## SnSi (Pmma), (100) surface, hydrogen-terminated film, 8.6 Å thick
PBE results
nucleus-to-nucleus film thickness excluding hydrogen atoms: 6.722 Å
d_min (non-H atoms only): 2.370 Å

## SiGe₃ (Imm2), (010) surface, hydrogen-terminated film, 6.5 Å thick
PBEsol results
nucleus-to-nucleus film thickness excluding hydrogen atoms: 3.992 Å
d_min (non-H atoms only): 2.387 Å

## diamond cubic silicon, (001) surface, hydrogen-terminated film, 21.8 Å thick
PBEsol results
nucleus-to-nucleus film thickness excluding hydrogen atoms: 20.34 Å
d_min (non-H atoms only): 2.342 Å

## 4H-SiC (P63mc), (10-10) surface, 5.4 Å film, hydrogen-capped
PBE results
nucleus-to-nucleus film thickness excluding hydrogen atoms: 4.448 Å
d_min (non-H atoms only): 1.886 Å

## SiGe (P3m1), (112̄0) surface, hydrogen-terminated film, 7.8 Å thick
PBEsol results
nucleus-to-nucleus film thickness excluding hydrogen atoms: 5.977 Å
d_min (non-H atoms only): 2.351 Å

## 4H-germanium, (0001) surface, hydrogen-terminated film, 20.0 Å thick
PBE results
nucleus-to-nucleus film thickness excluding hydrogen atoms: 17.36 Å
d_min (non-H atoms only): 2.476 Å

## diamond cubic tin, (111) surface, hydrogen-terminated film, 3.8 Å thick
PBEsol results
nucleus-to-nucleus film thickness excluding hydrogen atoms: 0.834 Å
d_min (non-H atoms only): 2.796 Å

## SnSi₂ (Imm2), (010) surface, hydrogen-terminated film, 6.1 Å thick
PBEsol results
nucleus-to-nucleus film thickness excluding hydrogen atoms: 4.005 Å
d_min (non-H atoms only): 2.343 Å